DFT results

transition-state theory on HSE06-D3(BJ)//r2SCAN+rVV10 gives the reaction [C2H3O2]* + HfCl4 → Cl* + [C2H3O2]HfCl3 at a full inhibitor layer of acetic acid (bound by AcOH + NH2* → C2H3O2* + NH3; 4.3 per nm²) on amorphous Si3N4 with 4.3 NH2 and 4.3 NH per nm² (1.16 nm² cell, gas at 10 Pa) (remark: not checked against measurements; its edge-sharing tetrahedra may be unusually reactive; one patch of a glass that a learned potential made; the slab has a lower form; with estimated vibrations) a log10 of the rate constant of the reaction from the adsorbed state in s⁻¹ (250 °C) of -15.3.
transition-state theory on HSE06-D3(BJ)//r2SCAN+rVV10 gives the reaction Ru(tmm)(CO)3 → Ru(tmm)(CO)2* + CO (Ru(tmm)(CO)3 = tricarbonyl(trimethylenemethane)ruthenium) at a full inhibitor layer of bis(dimethylamino)dimethylsilane (bound by SiMe2(NMe2)2 + H* → SiC4H12N* + C2H7N; 0.7 per nm²) on methylated amorphous SiO$_{2}$ with 2.8 Si-CH$_{3}$/nm² and 1.4 OH/nm² (model of SiOCH) (supercell area 1.45 nm², p$_{gas}$ = 10 Pa) (remark: not checked against measurements; from a constrained structure, not a true saddle; one patch of a glass that a learned potential made; the constraint may raise the top; the slab may have a lower form; with estimated vibrations) a log10 of the rate constant of the reaction from the adsorbed state in s⁻¹ (250 °C) of -14.3.
transition-state theory on optB88-vdW//r2SCAN+rVV10 gives the reaction Hf(OtBu)4 → Hf(OtBu)3* + OtBu* (Hf(OtBu)4 = tetrakis(tert-butoxo)hafnium) at a full inhibitor layer of pyridine (bound by pyridine → C5H4N* + ½ H2; 4.7 per nm²), less one molecule per cell, on pristine Cu(111) (supercell area 1.48 nm², p$_{gas}$ = 10 Pa) (remark: not checked against measurements; a surface atom is drawn up, over an unknown barrier; from a constrained structure, not a true saddle; with estimated vibrations) a log10 of the rate constant of the reaction from the adsorbed state in s⁻¹ (250 °C) of -20.4.
transition-state theory on optB88-vdW//r2SCAN+rVV10 gives the reaction Hacac → C5H7O2* + H* (by C-H scission, with the H going to the surface's N; Hacac = acetylacetone (enol)) on pristine TiN(100) (supercell area 1.16 nm², p$_{gas}$ = 10 Pa) (remark: r2SCAN+rVV10 missed its lab check on sticking probabilities; with estimated vibrations) a log10 of the rate constant of the reaction from the adsorbed state in s⁻¹ (250 °C) of 1.6.
transition-state theory on optB88-vdW//r2SCAN+rVV10 gives the reaction AlMe3 → C3H8Al* + H* (by C-H scission; AlMe3 = trimethylaluminium) at a full inhibitor layer of bis(dimethylamino)dimethylsilane (bound by SiMe2(NMe2)2 → SiC4H12N* + C2H6N*; 1.3 per nm²) on pristine W(110) (supercell area 1.48 nm², p$_{gas}$ = 10 Pa) (remark: not checked against measurements; a higher saddle may lie on the way; from a constrained structure, not a true saddle; the top may be a constrained point on the way into the layer; with estimated vibrations) a log10 of the rate constant of the reaction from the adsorbed state in s⁻¹ (250 °C) of 5.3.
transition-state theory on ωB97M-V//r2SCAN+rVV10 predicts that the reaction SiH3Me → SiH2Me* + H* (SiH3Me = methylsilane) on amorphous Al$_{2}$O$_{3}$ with 7.2 OH/nm² (supercell area 1.11 nm², p$_{gas}$ = 10 Pa) (remark: r2SCAN+rVV10 missed its lab check on sticking probabilities; includes a surface proton's move; one patch of a glass that a learned potential made; the slab has a lower form; with estimated vibrations) has a log10 of the rate constant of the reaction from the adsorbed state in s⁻¹ (250 °C) of -0.3.
transition-state theory on optB88-vdW//r2SCAN+rVV10 predicts that the reaction Ru(dmbd)(CO)3 → C9H9O3Ru* + H* (by C-H scission; Ru(dmbd)(CO)3 = tricarbonyl(2,3-dimethylbutadiene)ruthenium) at a full inhibitor layer of acetic acid (bound by AcOH → C2H3O2* + ½ H2; 7.6 per nm²) on pristine Ru(0001) (supercell area 1.57 nm², p$_{gas}$ = 10 Pa) (remark: not checked against measurements; from a constrained structure, not a true saddle; the inhibitors move aside, over an unknown barrier; with estimated vibrations) has a log10 of the rate constant of the reaction from the adsorbed state in s⁻¹ (250 °C) of -39.5.
transition-state theory on rev-vdW-DF2//r2SCAN+rVV10 gives the reaction Si-H* + SiHCl3 → Si-Cl* + SiH2Cl2 on Si0.5Ge0.5(100)-(2×1), with one H on each dimer atom (1.22 nm² cell, gas at 10 Pa) (remark: this method missed its lab check on sticking probabilities; one random arrangement of the alloy; with estimated vibrations) a log10 of the rate constant of the reaction from the adsorbed state in s⁻¹ (250 °C) of -1.8.
transition-state theory on rev-vdW-DF2//r2SCAN+rVV10 gives the reaction O-H* + Ru(tmm)(CO)3 → O-Ru(CO)3(tmm·H)* (Ru(tmm)(CO)3 = tricarbonyl(trimethylenemethane)ruthenium) at a full inhibitor layer of trimethoxy(propyl)silane (bound by Si(nPr)(OMe)3 + H* → SiC5H13O2* + CH4O; 2.5 per nm²) on amorphous HfO$_{2}$ with 6.7 OH/nm² (supercell area 1.19 nm², p$_{gas}$ = 10 Pa) (remark: not checked against measurements; from a constrained structure, not a true saddle; one patch of a glass that a learned potential made; with estimated vibrations) a log10 of the rate constant of the reaction from the adsorbed state in s⁻¹ (250 °C) of -23.7.